Crystal; Symmetry; Method; Cell length a [Å]; Lattice parameter b [Å]; Unit cell dimension c [Å]; Mass per unit volume [g/cm3]; avg. NN distance rNN [Å]; Shortest bond length from Ta to its first coordination sphere [Å]
Al₃TaTi₂; #47; DFT-PBEsol; 2.810; 4.056; 8.397; 6.204; 2.790; 2.790